Simulation summary

PET-OMat-S+D3(BJ) (machine-learned potential) run on ordered Ga₀.₈Al₀.₂P₀.₄As₀.₆ (R3m, #160), (112̄0) surface plane, 3.9 Å thick layer finished: surface energy = 0.75 J/m2
PBE+D3(BJ) run on SnPtSe₄ (P2/m, #10), isolated sheet, 1L nanosheet finished: electron affinity = 4.62 eV
r2SCAN+D3(BJ)-ATM run on BiSbSeTe₂ (C2/m, #12), isolated sheet, 1L nanosheet finished: ionization energy = 5.27 eV
DFT-PBEsol run on Ni₃Al₄ (C2/m, #12) finished: density of states within about 0.2 eV of the Fermi level = 0.506 states/eV per atom
DFT-PBE run on AlGa₅PAs₂Sb₃ (Pm, #6) finished: density = 4.858 g/cm³, mean distance to the nearest neighbour = 2.511 Å, lattice constant a = 5.921 Å, lattice constant b = 4.206 Å, lattice constant c = 12.65 Å, β of the conventional cell = 90.00 °
DFT-PBEsol run on CeNi₂GaAs (I4mm, #107) finished: lattice constant a = 4.067 Å, lattice constant c = 9.697 Å, density = 8.326 g/cm³, mean distance to the nearest neighbour = 2.498 Å, shortest distance between two atoms = 2.337 Å
DFT-PBE run on VO2, (001) film, about 7 Å thick, with Ti for the outermost V finished: net moment = 0.20 μB/atom
rSCAN run on ordered AlAs₀.₁₂₅P₀.₃₇₅Sb₀.₅ (R3m, #160) (remark: doubtful: it includes the strain energy of another functional's geometry) finished: energy of mixing from Al2AsSb and Al2PSb in the R3m structure = 1.086 meV/atom
RPBE run on InCu7O4 (C2/m), neutral Cu vacancy (site 2 of 4), 24-atom cell, from the pure elements (remark: doubtful: it includes the strain energy of another functional's geometry) finished: defect formation energy = -0.23 eV
DFT-PBE run on NbSi₂C₃ (I4̄m2, #119) (remark: doubtful) finished: density of states within about 0.4 eV of the Fermi level = 0.392 states/eV per atom
DFT-PBE run on ordered BTa₀.₅Nb₀.₅O₄ (I4̄m2, #119), hafnium dopant on a tantalum site (HfTa), 1/4 substitution (remark: doubtful) finished: substitution energy = 0.24 eV
PBE+D3 run on SnGe₂N₄ (P2₁/m, #11), (010) surface plane, 6.4 Å thick layer finished: electron affinity = 5.53 eV
PET-OMat-S+D3(BJ) (machine-learned potential) run on ordered Cd₀.₅Hg₀.₅S (Pca2₁, #29), (100) surface plane, 10.8 Å thick layer finished: surface energy = 0.41 J/m2
DFT-PBE run on CuHf₂Sb₃ (P4̄m2, #115), lead dopant on a copper site (PbCu), 1/4 substitution finished: density of states within about 0.4 eV of the Fermi level = 0.489 states/eV per atom
DFT-PBEsol run on Hf₃Ge₂ (P4/mbm, #127), (100) surface plane, 3.5 Å thick layer finished: mean distance to the nearest neighbour = 2.734 Å, distance between the film's outermost nuclei = 2.058 Å, shortest distance between two atoms = 2.618 Å
PBE+D3(BJ) run on zinc-blende AlSb, (110) surface plane, 19.5 Å thick layer finished: electron affinity = 4.18 eV; vs experiment: electron affinity 3.65 eV (single crystal, (110) face, photoelectric threshold minus gap)
HSE03 run on zinc-blende InSb, (110) surface plane, 6.9 Å thick layer finished: ionization energy = 4.87 eV; vs experiment: ionisation energy 4.77 eV (single crystal, (110) face, 300 K, p-type, 5e14 cm-3, photoelectric emission)
DFT (LDA) run on Ga2TeSe, neutral Se-on-Te antisite in a sheet, 36-atom cell (remark: doubtful) finished: electron affinity = 4.34 eV
revPBE+D3(BJ) run on hexagonal diamond Sn (P63/mmc) (remark: doubtful) finished: density of states within about 0.2 eV of the Fermi level = 0.031 states/eV per atom
DFT-PBE run on ordered Hf₀.₅Zr₀.₅SiO₄ (I4̄, #82), gallium dopant on a silicon site (GaSi) (site 1 of 2), 1/4 substitution finished: lattice constant a = 4.820 Å, lattice constant c = 10.59 Å, mean distance from the doped site to its 4 nearest neighbours = 1.858 Å, change in volume per atom = 2.799 %
SevenNet-0 (machine-learned potential) run on Ni₂InSb (Pmn2₁, #31) finished: bulk modulus = 107 GPa
PBE+D3 run on β-Si₃N₄ (P6₃/m, #176), (0001) surface plane, 4.4 Å thick layer finished: ionization energy = 5.82 eV
PBE0@PBE run on BaSeS₃ (P2₁/m, #11), (001) surface plane, 20.4 Å thick layer finished: computed smallest direct gap = 2.622 eV
DFT (LDA) run on Cs2CuF6 (Fm-3m), neutral Cs vacancy, 36-atom cell, from the pure elements (remark: doubtful: it includes the strain energy of another functional's geometry) finished: defect formation energy = 7.41 eV